According to r²SCAN, 121Sb Mössbauer spectroscopy of trigonal Fr3LaSb2O6 (P-3m1) has a δ_IS (Sb, rel. to InSb) of 0.46 mm/s, a nuclear quadrupole coupling constant of antimony of 12.53 mm/s, a zz component of the Sb electric-field-gradient tensor in its principal axis system of -28.6 ×10²¹ V/m² and a quadrupole asymmetry parameter for antimony of 0.00.

According to r²SCAN, 121Sb Mössbauer spectroscopy of cubic Ra2CmSbO6 (Fm-3m) has a δ_IS (Sb, rel. to InSb) of 7.86 mm/s, a nuclear quadrupole coupling constant of antimony of 0.00 mm/s, a zz component of the Sb electric-field-gradient tensor in its principal axis system of 0.011 ×10²¹ V/m² and a quadrupole asymmetry parameter for antimony of 0.01.

According to r²SCAN, 121Sb Mössbauer spectroscopy of monoclinic Mg4Zn3Sb2O12 (C2/c) has a δ_IS (Sb, rel. to InSb) of 7.67 mm/s, a nuclear quadrupole coupling constant of antimony of 3.02 mm/s, a zz component of the Sb electric-field-gradient tensor in its principal axis system of -6.90 ×10²¹ V/m² and a quadrupole asymmetry parameter for antimony of 0.32.

According to r²SCAN, 121Sb Mössbauer spectroscopy of orthorhombic Ce2CuSbS5 (Ima2) has a δ_IS (Sb, rel. to InSb) of -4.63 mm/s, a nuclear quadrupole coupling constant of antimony of 10.12 mm/s, a zz component of the Sb electric-field-gradient tensor in its principal axis system of -23.1 ×10²¹ V/m² and a quadrupole asymmetry parameter for antimony of 0.20.

At the r²SCAN level, 121Sb Mössbauer spectroscopy of tetragonal USbAs (P4/nmm) shows a δ_IS (Sb, rel. to InSb) of -0.84 mm/s, a nuclear quadrupole coupling constant of antimony of 13.78 mm/s, a zz component of the Sb electric-field-gradient tensor in its principal axis system of -31.4 ×10²¹ V/m² and a quadrupole asymmetry parameter for antimony of 0.04.

At the r2SCAN+rVV10 level, 121Sb Mössbauer spectroscopy of triclinic HgSb2F12 (P-1) shows a δ_IS (Sb, rel. to InSb) of 9.74 mm/s, a nuclear quadrupole coupling constant of antimony of -1.79 mm/s, a zz component of the Sb electric-field-gradient tensor in its principal axis system of 4.08 ×10²¹ V/m² and a quadrupole asymmetry parameter for antimony of 0.23.

According to r2SCAN+rVV10, the 121Sb Mössbauer spectrum of Ge2SbSe3 (P21/m) has a δ_IS (Sb, rel. to InSb) of -3.74 mm/s, a nuclear quadrupole coupling constant of antimony of 15.29 mm/s, a zz component of the Sb electric-field-gradient tensor in its principal axis system of -34.9 ×10²¹ V/m² and a quadrupole asymmetry parameter for antimony of 0.26.

At the r2SCAN+rVV10 level, 121Sb Mössbauer spectroscopy of tetragonal LaScSb (P4/nmm) shows a δ_IS (Sb, rel. to InSb) of 1.70 mm/s, a nuclear quadrupole coupling constant of antimony of -1.81 mm/s, a zz component of the Sb electric-field-gradient tensor in its principal axis system of 4.14 ×10²¹ V/m² and a quadrupole asymmetry parameter for antimony of 0.00.

According to r2SCAN+rVV10, the 121Sb Mössbauer spectrum of In3Sb (P63/mmc) has a δ_IS (Sb, rel. to InSb) of -2.53 mm/s, a nuclear quadrupole coupling constant of antimony of -2.91 mm/s, a zz component of the Sb electric-field-gradient tensor in its principal axis system of 6.63 ×10²¹ V/m² and a quadrupole asymmetry parameter for antimony of 0.00.

At the r²SCAN level, 121Sb Mössbauer spectroscopy of orthorhombic VSnSb (Fddd) shows a δ_IS (Sb, rel. to InSb) of -0.48 mm/s, a nuclear quadrupole coupling constant of antimony of 6.65 mm/s, a zz component of the Sb electric-field-gradient tensor in its principal axis system of -15.2 ×10²¹ V/m² and a quadrupole asymmetry parameter for antimony of 0.63.

According to r2SCAN+rVV10, 121Sb Mössbauer spectroscopy of orthorhombic Ba2InSbTe5 (Cmc2_1) has a δ_IS (Sb, rel. to InSb) of -6.51 mm/s, a nuclear quadrupole coupling constant of antimony of 4.26 mm/s, a zz component of the Sb electric-field-gradient tensor in its principal axis system of -9.72 ×10²¹ V/m² and a quadrupole asymmetry parameter for antimony of 0.15.

According to r²SCAN, 121Sb Mössbauer spectroscopy of monoclinic Sc6SbP2Se3 (C2/m) has a δ_IS (Sb, rel. to InSb) of 1.45 mm/s, a nuclear quadrupole coupling constant of antimony of 0.68 mm/s, a zz component of the Sb electric-field-gradient tensor in its principal axis system of -1.55 ×10²¹ V/m² and a quadrupole asymmetry parameter for antimony of 0.09.